Computed values

[CCSD(T)//ωB97X-D3(BJ)] gaseous ZrI2, name: zirconium diiodide (remark: not checked against measurements; a ground state's spin is unsure; probably a little low, as the bonds to iodine come out too short): anion vertical electron detachment energy (VEDE) = 1.68 eV
[harmonic transition-state theory on rev-vdW-DF2] splitting of chemisorbed SiI₂ into adsorbed SiI and an iodine adatom on Si-terminated WSi₂(112) with the tetragonal structure (remark: this method missed its lab check on barriers; the saddle is mainly another motion than the bond's breaking): 300 °C reverse rate constant per site at unit coverages, log10(k/s⁻¹) = 9.2, log10 γ at 300 °C, γ = reaction probability per gas-surface collision = 0.0